Y3LuN2Bi2 [Imma] / r²SCAN / density of electronic states g(E) within roughly 0.4 eV on either side of the Fermi level: 0.090 states/eV per atom / ΔH_mix relative to Y₂NBi (P4/nmm) and Lu₂NBi (P4/nmm): 17.49 meV atom⁻¹
BaGe₃ [I4/mmm] / HSEsol / density of electronic states g(E) within roughly 0.4 eV on either side of the Fermi level: 0.338 states/eV per atom
Mn₂V₂Cr₃Ru [Pmmm] / LDA / density of electronic states g(E) within roughly 0.4 eV on either side of the Fermi level: 1.090 states/eV per atom / spin polarization P close to the Fermi level: 19.94 % / largest atomic spin magnetic moment: 1.597 μ_B
Ta2Nb2Ru [C2/m] / r²SCAN / density of electronic states g(E) within roughly 0.4 eV on either side of the Fermi level: 0.594 states/eV per atom / ΔH_mix relative to Nb₄Ru (R3̄m) and Ta₄Ru (R3̄m): -43.34 meV atom⁻¹
Ta₃WS₆Se₂ [Imm2] / r²SCAN+rVV10+SOC / density of electronic states g(E) within roughly 0.4 eV on either side of the Fermi level: 0.470 states/eV per atom
Hf5Mo5Ge6 [P321], neutral Mo-on-Hf antisite (8-fold site), 32-atom cell / LDA / density of electronic states g(E) within roughly 0.4 eV on either side of the Fermi level: 0.707 states/eV per atom
Ti2Ni-type Hf₂Rh, Nb substitutional on Hf (6-fold site), 1/16 substitution / PBEsol / density of electronic states g(E) within roughly 0.4 eV on either side of the Fermi level: 0.970 states/eV per atom
AlB2-type MoB₂, Li substitutional on Mo, 1/18 substitution / HSE06 / density of electronic states g(E) within roughly 0.4 eV on either side of the Fermi level: 0.363 states/eV per atom